1. cleavage by H3PO4 in water of the Si–N bond of a corner Si(OH)-NH unit in the silicon nitride cage cluster Si4(NH)6 with its remaining corners capped by H, 3 additional explicit H₂O, etchant at 1 mol L⁻¹, associative reaction path: LC-ωPBE-D3(BJ)/SMD//B3LYP-D4 (remark: this method missed its lab check) ΔG_IM4 relative to the sum of the isolated reactants (adduct, T = 25 °C) -41.7 kJ/mol, Gibbs free energy of TS3 (Si-N bond cleavage) relative to the separated reactants at 25 °C -36.9 kJ/mol
2. interstitial H in amorphous In-Hf oxide (In:Hf = 5:1), mean over samples: HSE06 (relaxed in HSE06) (remark: a learned potential made the glass; not checked against measurements; the RPA puts such levels lower in energy; some of its traps are shallow in r2SCAN, and may ionise in a larger cell) energy of the conduction band minimum relative to the (+1/-1) transition level, between each charge state's most favourable site -0.57 eV
3. aqueous reduction reaction [WO2Cl2(OH)(H2O)]⁻ + H⁺ + e⁻ ⟶ [WOCl2(OH)2(H2O)]⁻: LC-ωPBE-D3(BJ)/SMD//B3LYP-D4 with no outer waters (remark: the same calculation in ωB97M-V/SMD missed its lab check; the method's mean absolute error on like measurements is 0.44 V) standard electrode potential vs SHE -0.01 V
4. 4H-SiC, vanadium atom occupying a silicon lattice site paired with a chlorine atom occupying a carbon lattice site, 4H, Q = -1, total spin S = 3/2, h-site C and h-site Si, approximate Cs site symmetry: PBEsol on HSE06 geometries total carbon spin population 0.29 electrons, total chlorine spin population 0.12 electrons, total silicon spin population 0.49 electrons, total vanadium spin population 2.10 electrons
5. near-interfacial In vacancy in the Al2O3/In0.5Ga0.5As(001) heterostructure (As-terminated substrate), 5.4 Å from interface 2 on the In0.5Ga0.5As side, lower As-terminated In0.5Ga0.5As (001) abutting Al2O3, 4×As coordination: TASK (remark: one site in one model; shallow levels aren't counted; the defect moves or rebonds away from this site) q(EF = E_VBM), In0.5Ga0.5As 1 e, equilibrium charge state with EF at the conduction band edge of In0.5Ga0.5As -1 e
6. breaking of the Ge–O bond of cluster Ge(GeH3)3–OGeH3 (model of the native oxide on germanium) by HCl in water, associative mechanism, 3 additional explicit waters, preformed etchant complex at 1 mol/L: LC-ωPBE-D3(BJ)/SMD//B3LYP-D4 (remark: this method missed its lab check; rough, as its top isn't a saddle) Gibbs free energy barrier at 25 °C (largest rise from the reactants or any preceding minimum) 26.2 kJ/mol, log10 k (Eyring, per bond, k in s⁻¹, 25 °C, 1 M preassociated etchant) 8.2
7. HF* decomposition to F* + H* on Si-terminated HfSi(210) (axis convention b < c < a): r2SCAN+rVV10//rev-vdW-DF2 (remark: not checked against measurements) ΔE of reaction with adsorbates at infinite separation -1.37 eV
8. clean β-Si3N4(10-10) surface, F atom (in F4W; bonded to W; one of 4 alike) of reacted WF6 (split into F4W (on N) and 2 × F (on Si)), areal coverage of 0.76 per square nanometer: HSE06 ΔSCF on r2SCAN+rVV10 geometries (remark: its lab check passed, but had no case like this; other products may be lower; less sure, as electrons probably drifted into a level that the hole pulls down) F 1s BE (vs. E_vac of the adsorbate-free surface, one-point calibration to experiment) 690.76 eV
9. Cu at the Σ11 (113)[1-10] symmetric tilt grain boundary in fcc Ir, substituting for Ir, 1.17 solute atoms per nm²: PBEsol + spin-orbit coupling + Landauer transport (remark: the same calculation in r2SCAN missed its lab check on pure metals' clean boundaries; may not be converged) solute-induced increase in specific grain boundary resistance 0.060 fΩ m², area-normalized resistance 0.388 fΩ m², average reflection probability R 42.9 %, G/A (Landauer) 1.106 ×10¹⁵ S/m²
10. gas-phase conversion of SiH2I2 to SiH2IOCH(CH3)2 via protonolysis by CH3CH(CH3)OH with release of HI: r2SCAN-D4//ωB97X-D3(BJ) reaction enthalpy ΔHr (298 K) -29.2 kJ/mol
11. 4-atom Cu cluster on θ-TaN(0001) terminated by one monolayer of NH in the next N positions, most stable structure located, not reacted with the substrate: PBEsol (remark: the same calculation in r2SCAN+rVV10 missed its lab check; rests on an intact structure that is metastable against reacting with the surface; an idealized termination) fragmentation energy into adsorbed clusters of 2 and 2 atoms 1.22 eV
12. NiSi in Pnma, Hf(Si) center, element-rich limits at μi = μi(pure element) or where a vacancy formation energy reaches zero, other compounds neglected: RPBE on r2SCAN geometries (remark: not checked against measurements) solution energy of Hf under Ni-rich conditions, relative to bulk Hf -0.21 eV, solution energy of Hf under Si-rich conditions, relative to bulk Hf 0.72 eV
13. Ga3AlP4 in P-43m, Bi(P) center, alloy with ordered site occupancies: r2SCAN with HSE06 band edges sole stable charge state 0.00 e
14. F/SiO2(101) (α-cristobalite, F coverage 4.9 nm⁻²), one impact of a neutral 25 eV Ar atom, normal incidence, aimed 0.1 Å from the highest Si atom, on a line passing 0.72 Å from an F 1.3 Å above the top and 0.10 Å from an Si 0.1 Å below the top, slab at 0 K, at the moment of greatest force on the projectile: r2SCAN (remark: not checked against measurements; one trajectory, not a mean) potential energy change ΔE_pot from the resting slab and far-off projectile 7.91 eV
15. In-Ga-O in the amorphous phase (In:Ga at. ratio 1:5), Ga atom (bonded to 4 O; 3.67 Å from the defect) at interstitial H (charge -1; as a hydroxyl; nearest metals Ga at 2.4 Å, Ga at 2.7 Å, In at 2.7 Å, Ga at 2.8 Å and In at 3.2 Å): HSE06 on r2SCAN geometries (remark: such values missed their lab check; a learned potential made the glass; it may ionize in a larger cell; metals trap two of the electrons, and in HSE06 such forms are almost never as stable as charge +1) nuclear quadrupole coupling constant C_Q of ⁷¹Ga 33.4 MHz
16. Ga2O3 in the amorphous state, O atom (bonded to 3 Ga at 1.82 to 1.94 Å), melt-quench model no. 7, without defects: LAK on r2SCAN geometries (remark: such values missed their lab check; a learned potential made the glass) ¹⁷O quadrupole coupling constant (C_Q) 4.84 MHz
17. gaseous Si(nPr)(OMe)2, name: dimethoxo(propyl)silicon: G0W0@ωB97X-D3(BJ)//ωB97X-D3(BJ) (remark: not checked against measurements) EB of occupied level 1 (numbered from the HOMO, degenerate levels grouped) 7.5 eV, EB of occupied level 2 (numbered from the HOMO, degenerate levels grouped) 10.6 eV, EB of occupied level 3 (numbered from the HOMO, degenerate levels grouped) 10.9 eV, EB of occupied level 4 (numbered from the HOMO, degenerate levels grouped) 11.3 eV, EB of occupied level 5 (numbered from the HOMO, degenerate levels grouped) 11.6 eV, EB of occupied level 6 (numbered from the HOMO, degenerate levels grouped) 11.8 eV
18. monoclinic HfO2 in P21/c, H(i)–Ca(Hf) pair, charge 0, spin 1/2, about C1 symmetry, nucleus: Hf with 7 O at 2.04 to 2.24 Å, 3.45 Å from the atom with the most spin, mean of 2 alike: PBEsol on HSE06 geometries (remark: this charge is never the stable one) Voronoi spin population of the atom -0.003 electrons
19. the reaction MoO2I* → MoOI* + O* on Mo(110) precovered with 6.2 O per nm², 1.12 nm² cell: harmonic transition-state theory on rev-vdW-DF2 (remark: this method missed its lab check on clean surfaces' barriers; the layer rearranges into a higher form than its reference, and a lower one may exist) lg(k_fwd/s⁻¹) at 200 °C 8.0, lg(k_fwd/s⁻¹) at 300 °C 8.9, lg(k_fwd/s⁻¹) at 400 °C 9.5
20. F-covered monoclinic HfO2(-111), 18.3 F atoms/nm², reaction Hf(OH)* + F* + H2O(g) → Hf(OH)2* + HF(g) at a top Hf atom (originally bonded to 6 F; already out on the surface, 6.3 Å from its lattice site), 1.31 nm² cell of a rebuilt version of the surface: RPBE//r2SCAN+rVV10 (remark: not checked against measurements; the surface has many rebuilt forms, and lower ones may exist; the surface is metastable, as it has a lower form) energy change on ligand uptake 0.31 eV
21. α-GaN, Re(Ga) center, charge +2, spin 1, about C3v symmetry, nucleus: Ga with 4 N at 1.93 to 2.03 Å, 3.27 Å from the atom with the most spin, mean of 3 alike: HSE06 (remark: the isotropic part lacks core polarization) ⁶⁹Ga A-tensor eigenvalue of least magnitude 25.1 MHz, ⁶⁹Ga principal hyperfine coupling constant (second largest in magnitude) 25.3 MHz, gallium-69 hyperfine parameter along the principal axis of strongest coupling 34.7 MHz
22. polar o-HfO2 with 6.25% of the cations replaced by In and 1.56% of the O sites left vacant as compensation, in-plane lattice fixed to the polar phase's (111) plane at -2% biaxial strain, most stable orientation of this phase, one Hf30In2O63 special quasirandom structure: r2SCAN+rVV10 effective coordination number (ECN) of In 6.2, average bond length of In 2.168 angstrom, effective coordination number (ECN) of Hf 6.7, average bond length of Hf 2.116 angstrom, effective coordination number (ECN) of O 3.4, average bond length of O 2.117 angstrom
23. aq. Br2 oxidation of AlCl2(H2O)-SbH2 (Al-Sb bond, AlSb cluster model), concerted oxidation with 3 additional explicit waters, etchant concentration 1 mol L⁻¹: LC-ωPBE-D3(BJ)/SMD//B3LYP-D4 (remark: this method missed its lab check; no saddle was found, so a constrained structure stands in for it; includes the metal's uptake of water; the metal may hold too few waters) Gibbs energy of the transition state relative to the separated reactants (Sb-Br forms, Al-Sb breaks and Br-Br breaks, 25 °C) 5.6 kJ/mol
24. single Ag atom adsorbed on Ta(100): PBEsol (remark: the same calculation in r2SCAN+rVV10 missed its lab check on metal adatoms) adsorption energy referenced to the isolated gas-phase atom (negative if bound) -3.276 eV
25. Ga-Zn-O in the amorphous phase (Ga:Zn at. ratio 1:2), O atom (bonded to 1 Ga and 3 Zn at 1.87 to 2.13 Å) (the higher in coupling of 2 such), melt-quench model no. 7, without defects: r2SCAN with semicore states (remark: such values missed their lab check; a learned potential made the glass) ¹⁷O quadrupole coupling constant (C_Q) 3.63 MHz
26. P4̅m2 InAlP2 with O at 3.4×10²⁰ cm⁻³ on 1.56% of P sites, ordered alloy, periodically repeated neutral dopants, lattice constants fixed at the undoped r2SCAN values, no SOC: TASK on r2SCAN geometries (remark: not checked against measurements) CB group velocity divided by that of the pristine host, corrected for supercell folding and taken at the level one electron per impurity atom would reach 0.83, spectral weight of the unfolded conduction band at the level corresponding to one electron per dopant 100 %, O character of the conduction band at the Fermi level corresponding to one electron per dopant 0.8 %, projection of the pristine host conduction band onto the atom the dopant replaces, at the Fermi energy assuming one electron per dopant 0.7 %
27. In-Ga-O in the amorphous phase (In:Ga at. ratio 3:1), O atom (bonded to 2 In and 1 Ga; 3.43 Å from the defect) at an O vacancy (charge 0; the missing O was bonded to 3 In; nearest metals In at 1.6 Å, In at 1.8 Å, In at 2.3 Å, Ga at 3.6 Å and In at 3.8 Å): r2SCAN (remark: not checked against measurements; a learned potential made the glass; with the core hole its sign may differ) initial-state chemical shift of the O 1s binding energy from its mean in the defect-free film -0.03 eV, defect-induced initial-state shift in the O 1s binding energy of the same atom -0.07 eV
28. single Mn atom adsorbed on Rh(110): transition-state theory on PBEsol (remark: the same calculation in r2SCAN+rVV10 missed its lab check on barriers) hop frequency per pathway in the second easiest direction at 25 °C 2.1e-11 s⁻¹, hop frequency per pathway in the second easiest direction at 100 °C 9.5e-07 s⁻¹, hop frequency per pathway in the second easiest direction at 250 °C 0.19 s⁻¹, hop frequency per pathway in the second easiest direction at 400 °C 170 s⁻¹
29. In-Zn-O in the amorphous phase (In:Zn at. ratio 2:1), O atom (bonded to 2 In and 2 Zn; 2.72 Å from the defect) at an O vacancy holding one H (charge -1; as H on metal; the missing O was bonded to 4 In; nearest metals In at 2.0 Å, In at 2.2 Å, In at 2.3 Å, In at 2.6 Å and Zn at 3.5 Å): r2SCAN (remark: such values missed their lab check; a learned potential made the glass; it may ionize in a larger cell; metals trap two of the electrons, and in HSE06 such forms are almost never as stable as charge +1) ¹⁷O quadrupole coupling constant (C_Q) 3.90 MHz, quadrupole asymmetry parameter η 0.28
30. (2×1) Ge(100) with one hydrogen atom chemisorbed on each atom of the surface dimers, etch step (*Ge)2(*GeH)Ge(OH) + HF(g) → (*Ge)(*GeH)GeF(OH) + *GeH (HF breaking the Ge-Ge back bond), 1.28 nm² supercell: HSE06-D3(BJ)//r2SCAN+rVV10 with a ωB97M-V cluster correction (remark: r2SCAN+rVV10 missed its lab check on barriers) intrinsic activation barrier (referenced to the adsorbed reactants) 2.00 eV, saddle-point energy relative to the separated-reactant asymptote 1.41 eV, reverse activation energy 1.32 eV
31. TiAlN2 in I41/amd, phosphorus interstitial migration, stable site: P in place of N, N pushed out, fastest path inside the (001) plane, 1 bar partial pressure of both PH3 and H2, dilute, no compound forming: r2SCAN + harmonic transition-state theory (remark: not checked against measurements; the small cell strains the interstitial, raising its energy; the small cell strains the saddle, raising its energy; one saddle of the network is mostly a move of host atoms, with an assumed prefactor) common logarithm of the permeability coefficient in atoms per metre per second at 100 °C -108.3, common logarithm of the permeability coefficient in atoms per metre per second at 400 °C -49.8, common logarithm of the permeability coefficient in atoms per metre per second at 800 °C -22.6
32. the aqueous oxidation of the Si-Si bond of SiH(SiH3)2-SiH3 (a cluster model of silicon) by HO2⁻, 2 further explicit waters, etchant at 1 mol/L, an alternative to the lowest path found, multistep oxidation: ωB97M-V/SMD//B3LYP-D4 (remark: this method missed its lab check) Gibbs free energy barrier at 25 °C (largest rise from the reactants or any preceding minimum) 59.5 kJ/mol